Simulation summary

At the r²SCAN level, the Ta-Re-Co-Al compound Ta₂ReCoAl₂ (#12) shows a bulk modulus of 217 GPa. According to r²SCAN, Zr₃Ge₂O₁₀ (#88) has a formation energy of -2.95 eV per atom. At the r²SCAN level, the (101̄) Rb₃GdHf₂O₄N₂ surface (#12) shows a surface energy of 0.58 J/m². According to r2SCAN+U, AgCrO₄ (silver chromium oxide) (#63) has a density of 4.38 g/cm³ and an energy above competing phases of 42 meV/atom. At the HSE06 level, La₂O(CO₃)₂ (#84) shows a calculated least direct gap of 5.64 eV. According to r2SCAN+rVV10, W₆MoSe₆S₈ (#146) has a shear modulus of 38 GPa and a Young's modulus of 92 GPa. According to HSE06, ordered Ga₀.₅Al₀.₅Te (#160) has a calculated least direct gap of 1.90 eV and a calculated band gap with spin-orbit coupling of 1.26 eV. At the r²SCAN level, the (101) double perovskite Sr₂MgTeO₆ surface (#87) shows an ionization energy of 4.49 eV. According to r²SCAN, Sc8NiRuPd5Hg (P4/nmm) has a magnetic moment of 0.05 μB per atom. At the r²SCAN level, NiAs-type TiAs shows a density of 5.78 g/cm³, an energy above competing phases of 7 meV/atom, a cohesive energy of 4.83 eV/atom and a states at Fermi level of 0.80 per eV per atom. At the r²SCAN level, the (101̄3) surface of Sc-Fe-Co compound Sc₃Fe₅Co (#164) shows a surface energy of 2.24 J/m². In experiments on Ni2B (I4/mcm), the density is 7.9 g/cm³ (298 K). At the r²SCAN level, Ni₂B (nickel boride) (#140) shows a density of 8.32 g/cm³, an energy above competing phases of -20 meV/atom, a cohesive energy of 5.45 eV/atom and a states at Fermi level of 0.57 per eV per atom. According to r²SCAN, Er₆MnAl₅O₁₈ (erbium manganese aluminum oxide) (#2) (remark: 4f moments left out; the magnetic order is undecided) has a magnetic moment of 0.13 μB per atom. At the r2SCAN+rVV10 level, Sr2CaF6 (I4/mmm) shows a bulk modulus of 82 GPa. According to r2SCAN+U, Cs₃MoO₅ (cesium molybdenum oxide) (#72) has a formation energy of -1.93 eV per atom. At the r2SCAN, against HSE06's band edges level, an interstitial K atom (Kᵢ) in ZrWTeO₈ (#5) shows a defect's donor level, below the conduction-band bottom of 1.06 eV, a defect's acceptor level, above the valence-band top of 3.27 eV and a defect's deepest level, from the nearer band edge of 1.06 eV. According to r2SCANh, LaSmO₃ (lanthanum samarium oxide) (#164) (remark: 4f moments left out) has a magnetic moment of 0.00 μB per atom. According to r²SCAN, the (112) Zn₂BPN₄ surface (#82) has a surface energy of 1.96 J/m². At the r2SCAN+rVV10 level, the (001) surface of BaBeTe₂ (barium beryllium telluride) (#122) shows a surface energy of 0.50 J/m². At the r²SCAN level, LiSbO₃ (#52) shows a bulk modulus of 116 GPa. According to r2SCAN+rVV10, Rb₂NaGdH₆ (rubidium sodium gadolinium hydride) (#225) (remark: the magnetic order is undecided) has a magnetic moment of 0.00 μB per atom. At the r²SCAN level, the Mg-Ni-In compound Mg₂NiIn₈ (#123) shows a volume of 22.8 Å³ per atom. According to r²SCAN, the (10-12) surface of Zr2MoC3 (P63/mmc) has a surface energy of 2.34 J/m². At the G0W0 with spin-orbit coupling level, CsBa₂AgHg₂Te₂Se₂F₂ (#8) shows a calculated band gap of 2.26 eV. According to r²SCAN, AgScS2 (P3m1) has a volume of 20.9 Å³ per atom. At the r2SCAN+U level, Ho₂Mn₂O₇ (holmium manganese oxide) (#227) shows a volume of 10.9 Å³ per atom. At the r²SCAN level, Tl4WO5 (I4) shows an energy above competing phases of 4 meV/atom. At the r²SCAN level, IrSi2 (Cmce) shows a magnetic moment of 0.00 μB per atom. Experiment gives NaPO3 (amorphous) a density of 2.5 g/cm³ (melt-derived metaphosphate glass). At the r²SCAN level, NaPO3 (P-1) shows a density of 2.69 g/cm³, an energy above competing phases of -71 meV/atom and a cohesive energy of 5.00 eV/atom. According to r²SCAN, CaPt₄B (calcium platinum boride) (#191) has a magnetic moment of 0.00 μB per atom. At the r²SCAN level, a neutral Fe vacancy in FeNi5Rh2 (I4/mmm) shows a change of the net moment by a vacancy of -2.95 μB. At the r²SCAN level, the Ni-Ir compound Ni₈Ir (#139) shows a bulk modulus of 231 GPa.